DFT (r2SCAN) run on a-InGaO (In:Ga = 1:5), Ga atom (neighbours O at 1.83, 1.88, 1.97, 2.01 and 2.04 Å; H at 2.05 Å; nearest metal Ga at 2.98 Å; 2.03 Å from the defect) at an O vacancy holding one H (charge 0; as H on metal; the missing O was bonded to 3 Ga; nearest metals Ga at 1.8 Å, Ga at 2.0 Å, Ga at 2.7 Å, Ga at 3.1 Å and Ga at 3.4 Å) (remark: not checked against measurements; a learned potential made the glass; this method's Ga and In couplings were 30 to 70% too small in two measured radicals; the isotropic part lacks core polarization; this form is never the stable one in HSE06) finished: isotropic ⁶⁹Ga hyperfine coupling = 95.0 MHz, principal ⁶⁹Ga hyperfine value (smallest in size) = 90.0 MHz, principal ⁶⁹Ga hyperfine value (middle in size) = 91.0 MHz, principal ⁶⁹Ga hyperfine value (largest in size) = 103 MHz
DFT (r2SCAN) run on low-density non-crystalline InGaZnO₄ (mass density 5.53 g/cm³), Ga atom (neighbours O at 1.83, 1.83 and 1.88 Å; nearest metal Ga at 2.64 Å; 4.57 Å from the defect) with the most spin in its sphere at an O vacancy holding one H (charge 0; as H on metal; the missing O was bonded to 1 In and 2 Ga; nearest metals Ga at 1.6 Å, In at 2.1 Å, Ga at 2.4 Å, In at 3.5 Å and Zn at 3.5 Å) (remark: not checked against measurements; a learned potential made the glass; this method's Ga and In couplings were 30 to 70% too small in two measured radicals; the isotropic part lacks core polarization; this form is never the stable one in HSE06) finished: isotropic ⁶⁹Ga hyperfine coupling = 1327 MHz, principal ⁶⁹Ga hyperfine value (smallest in size) = 1264 MHz, principal ⁶⁹Ga hyperfine value (middle in size) = 1268 MHz, principal ⁶⁹Ga hyperfine value (largest in size) = 1448 MHz
HSE06 on r2SCAN geometries run on amorphous Ga2O3, Ga atom (neighbours O at 1.81, 1.87, 1.90, 1.97 and 2.21 Å; nearest metal Ga at 2.81 Å; 4.44 Å from the defect) at an O vacancy (charge +1; the missing O was bonded to 3 Ga; nearest metals Ga at 1.7 Å, Ga at 2.3 Å, Ga at 3.1 Å, Ga at 3.3 Å and Ga at 3.6 Å) (remark: not checked against measurements; a learned potential made the glass; this method's Ga and In couplings were 30 to 70% too small in two measured radicals; the isotropic part lacks core polarization; this form is never the stable one in HSE06) finished: isotropic ⁶⁹Ga hyperfine coupling = 52.1 MHz, principal ⁶⁹Ga hyperfine value (smallest in size) = 51.2 MHz, principal ⁶⁹Ga hyperfine value (middle in size) = 52.1 MHz, principal ⁶⁹Ga hyperfine value (largest in size) = 53.1 MHz
HSE06 on r2SCAN geometries run on a-GaZnO (Ga:Zn = 1:1), Ga atom (neighbours O at 1.85, 1.87, 1.96 and 2.24 Å; nearest metal Ga at 2.89 Å; 1.81 Å from the defect) with the most spin in its sphere at an O vacancy (charge +1; the missing O was bonded to 2 Ga and 1 Zn; nearest metals Ga at 1.8 Å, Ga at 1.9 Å, Zn at 2.6 Å, Ga at 3.5 Å and Ga at 3.8 Å) (remark: not checked against measurements; a learned potential made the glass; this method's Ga and In couplings were 30 to 70% too small in two measured radicals; the isotropic part lacks core polarization; this form is never the stable one in HSE06) finished: isotropic ⁶⁹Ga hyperfine coupling = 1241 MHz, principal ⁶⁹Ga hyperfine value (smallest in size) = 1185 MHz, principal ⁶⁹Ga hyperfine value (middle in size) = 1186 MHz, principal ⁶⁹Ga hyperfine value (largest in size) = 1352 MHz